First-principles data

Crystal; Symmetry; Case; Method; Remark; Highest zone-center phonon [cm-1]
CsCl-type RuSi; -; uniaxial strain ε = -1.5% along [110]; GGA-PBEsol; without LO-TO splitting; 269
LiIrGa2; Fm-3m; at 9 GPa; GGA-PBEsol; without LO-TO splitting; 417